DFT results

According to PET-OMat-S+D3(BJ) (machine-learned potential), HfTi2SiC4 [P3m1] (+1.6% (0001) biaxial strain) has a strain energy Es of 2.831 meV atom⁻¹ and an average in-plane normal stress (+ tensile, − compressive) of 2.243 GPa.
At the HSEsol level, LaCu [P63/mmc] shows an atomic volume of 25 A^3/atom.
As measured, Hf3N4 (cubic (c-Hf3N4), I-43d) has a density of 13.06 g/cm³. According to DFT-r2SCAN, Hf3N4 [C2/m] has a density of 10.79 g/cc, a mean nearest-neighbour distance of 2.143 Å, a lattice constant a of 10.54 Å, a b lattice parameter of 3.192 Å, a lattice constant c of 5.615 Å and a β (conventional cell) of 105.5 deg.
At the DFT-HSE06 level, Cs2TeCl4Br2 [I4/mmm] shows a theoretical VBM–CBM gap of 3.1 eV.